{"compound": "tetragonal TiNbRu2", "space_group": "P4/mmm", "method": "MACE-MPA-0 (machine-learned potential)", "energy of formation [eV per atom]": -0.49}
{"compound": "BeSnS2", "space_group": "P-4m2", "method": "r²SCAN", "energy of formation [eV per atom]": -0.49}
{"compound": "rhombohedral ScTi2B6", "space_group": "R-3m", "method": "PET-OMAD-S (machine-learned potential)", "energy of formation [eV per atom]": -1.05}
{"compound": "rock salt BaO", "space_group": "Fm-3m", "method": "r²SCAN", "energy of formation [eV per atom]": -2.81, "experimental value": "formation enthalpy -133.4 kcal/mol, or -2.892 eV/atom (heat of oxidation per mole of metal)"}
{"compound": "monoclinic ordered Ta0.25Nb0.75P", "space_group": "C2", "method": "PBEsol", "energy of formation [eV per atom]": -1.08}
{"compound": "tetragonal TiVSi2", "space_group": "P4/mmm", "method": "r²SCAN", "energy of formation [eV per atom]": -0.19}
{"compound": "cubic Mg2Cd", "space_group": "Fm-3m", "method": "r²SCAN", "energy of formation [eV per atom]": 0.05}
{"compound": "rhombohedral Hf2CN", "space_group": "R3m", "method": "r²SCAN", "energy of formation [eV per atom]": -1.14}
{"compound": "TaNbC2", "space_group": "P4/nmm", "system": "2 + 2 superlattice", "method": "MACE-MPA-0 (machine-learned potential)", "energy of formation [eV per atom]": -0.59}
{"compound": "trigonal PbBe2P2", "space_group": "P-3m1", "method": "LAK", "energy of formation [eV per atom]": -0.12}
{"compound": "TaRuCN", "space_group": "P3m1", "method": "PBEsol", "energy of formation [eV per atom]": -0.20}
{"compound": "HfRuTi2N4", "space_group": "P4mm", "method": "r²SCAN+SOC", "remark": "doubtful: it includes the strain energy of another functional's geometry", "energy of formation [eV per atom]": -1.31}